Simulation summary

1. N-for-O substitution in amorphous Ga-Zn oxide with 2 Ga to every 1 Zn, O site, originally CN = 3 with r(O–Ga) = 1.85, 1.90, 1.90 Å: HSE06 (remark: a learned potential made the glass; not checked against measurements, and a related check on crystals missed; a single hole may be bound too weakly; one site in one model) donor ionization energy (+1/0) 1.29 eV, (0/-1) defect level below the bottom of the conduction band 1.78 eV, (+1/0) defect level above the top of the valence band 1.99 eV, acceptor ionization energy (0/-1) 1.50 eV
2. O atom transfer from adsorbed CH$_{3}$CCHC(CH$_{2}$)O to the Al-terminated θ-CuAl$_{2}$(001) surface, leaving CH$_{3}$CCHCCH$_{2}$*: optB88-vdW//rev-vdW-DF2 (remark: not checked against measurements) reaction energy for separately adsorbed reactants and products -1.38 eV
3. amorphous InGaZnO4 (cooled at 270 K/ps), O atom (neighbours Zn at 1.92 Å (which has 4 O), Zn at 1.95 Å (4 O), Zn at 1.99 Å (4 O), Zn at 2.03 Å (4 O); 3.13 Å from the defect) at an O vacancy (charge +2; the missing O was bonded to 2 In and 2 Zn; nearest metals In at 2.2 Å, In at 2.4 Å, Zn at 2.7 Å, Zn at 2.9 Å and Zn at 3.1 Å): HSE06 ΔSCF on r²SCAN geometries (remark: not checked against measurements; a learned potential made the glass; without the cell's charged background, about 0.2 eV higher per unit of positive charge) O 1s chemical shift in binding energy, referenced to the average of all O sites in the defect-free film 0.77 eV
4. β-Si$_{3}$N$_{4}$, vacancy–Al complex (VN–AlSi), charge 0, on the N site with 3 Si at 1.73 Å, atom: Si with 3 N at 1.73 to 1.75 Å, 1.7 Å from the defect: HSE06 ΔSCF on r²SCAN geometries (remark: such values missed their lab check; the frozen core may make Si's shifts 10 to 20% too large) Si 2p core-electron binding energy shift (ΔCEBE) relative to the pristine lattice 0.02 eV
5. SrIrIn2 (Cmcm), r2SCAN structure, axes a < c < b: PBEsol + Boltzmann transport with a constant relaxation time (remark: the same calculation in r2SCAN missed its lab check on Hall coefficients for a constant mean free path; the mean Hall coefficient's sign depends on the scattering that is assumed; so anisotropic that a polycrystal's value can lie far from the mean) low-field ordinary Hall constant at 295 K for a field applied along the a direction (positive if hole-like) -1.99 ×10⁻¹⁰ m³/C, ordinary R$_{H}$ at 295 K (H ∥ b, low-field limit, negative if electron-like) 1.58 ×10⁻¹⁰ m³/C, ordinary Hall resistivity per unit field ρ$_{H}$/B at 295 K for weak B along c (negative for electron-like conduction) 1.19 ×10⁻¹⁰ m³/C, ordinary R$_{H}$ at 295 K (low-field limit, directional average, negative if electron-like) 0.263 ×10⁻¹⁰ m³/C
6. copper impurity at the (11$\bar{2}$1)[1$\bar{1}$00] symmetric tilt boundary in hexagonal close-packed ruthenium, solute coverage of one atom per 0.84 nm²: PBEsol (remark: only its sign in r2SCAN was checked against measurements) effect of solute on work of separation, per solute atom, Rice-Wang (positive = cohesion-enhancing, negative = embrittling), ground-state solute site on either fracture surface -1.00 eV
7. free pair of neutral technetium and cadmium atoms, lowest-energy state found, separate α and β spatial orbitals: scalar-relativistic Hartree-Fock (remark: unlike r2SCAN's) number of unpaired electrons (n$_{α}$ − n$_{β}$) at r = 1.8 Å 5, number of unpaired electrons (n$_{α}$ − n$_{β}$) at r = 2 Å 5
8. HfSiO4 (I41/amd), interstitial Mg, in the lowest form on its migration path: HSE06 (remark: not checked against measurements) minimum principal component of the elastic dipole tensor, charge state +2, Fermi level at the valence band maximum (positive for expansion) 6.3 eV, intermediate principal value of the elastic dipole tensor (positive = expansive) for charge state +2, Fermi level at the VBM 9.8 eV, maximum eigenvalue of the elastic dipole tensor P$_{ij}$ for q = +2 and E$_{F}$ = E$_{VBM}$ (positive = expansive) 18.3 eV
9. dissociative electron attachment to gas-phase GeH(CF$_{3}$) producing GeH⁻ and CF$_{3}$: r²SCAN-D4//ωB97X-D3(BJ) (remark: not checked against measurements) reaction threshold energy from thermochemistry at 0 K 1.15 eV
10. gas-phase reaction AlH2(Me-amd) → AlH(Me-amd) + H, Me-amd: N,N'-dimethylacetamidinate: a collision-limit estimate on PBE0-D3(BJ) with Lindemann falloff (remark: not checked against measurements) upper bound on the rate constant as log10(k/s⁻¹), 300 °C, 100 Pa N$_{2}$ -14.5
11. Si, substitutional Rh impurity (RhSi), spin state with total moment 1 μB for defect charge 0 and 0 μB for defect charge -1: DD-r²SCAN (remark: such barriers missed their lab check, and real ones can be far lower) Marcus barrier for electron capture in charge state 0 0.00 eV, Marcus barrier for hole capture in charge state -1 0.74 eV
12. Br substituting for one Co atom 4.0 Å beneath the (0001) surface of ferromagnetic Co: rev-vdW-DF2 (remark: this method missed its lab check on pure metals) substitution energy with Br referenced to HBr(g) − ½ H$_{2}$(g) and Co to ferromagnetic bulk Co 3.09 eV